Calculated properties

intermetallic La₂Cu₂Ga (100) (Immm), film thickness 8.6 Å by GGA-PBEsol → E_vac − EF 3.22 eV
Mn2Hg5, (100) film, about 10 Å thick by GGA-PBEsol → E_vac − EF 4.28 eV
PtAu3 (R-3m), (11-20) surface, 5.7 Å film by r²SCAN → E_vac − EF 4.99 eV
intermetallic FeCo₃Pd₂ (11-20) (P3m1), film thickness 5.2 Å by r²SCAN → E_vac − EF 4.39 eV
intermetallic CoPt₈ (110) (I4/mmm), film thickness 11.7 Å by GGA-PBEsol → E_vac − EF 5.66 eV
intermetallic ScIrBi (110) (F-43m), film thickness 11.3 Å by vdW-DF3-opt1 → E_vac − EF 4.17 eV
ScZr5Rh6 (Cmmm), (010) surface, 6.9 Å film by r2SCAN+SOC → E_vac − EF 4.00 eV
CaMgSc2Zn4 (R-3m), (10-10) surface, 6.8 Å film by HSE → E_vac − EF 3.35 eV
Ni₇Si₃ (nickel silicide) (C2/m), (100)-oriented surface, film thickness 11.9 Å by r²SCAN → E_vac − EF 4.77 eV
CaNi₄Si₆ (calcium nickel silicide) (I-42m), (001)-oriented surface, film thickness 8.4 Å by r2SCAN+rVV10 → E_vac − EF 4.61 eV
intermetallic PtPd₄Bi, thin film exposing the (010) face, approximately 8 Å thick, indexed in the ordered unit cell, with Au on the outermost Pd sites by r²SCAN → E_vac − EF 5.07 eV
YCuSi (yttrium copper silicide) (P6₃/mmc), (11-20)-oriented surface, film thickness 6.1 Å by DFT-LDA → E_vac − EF 4.30 eV